Within PBEsol, AlGaSb2O8 (P2, No. 3) is found to have a volume of 10.4 Å³/atom.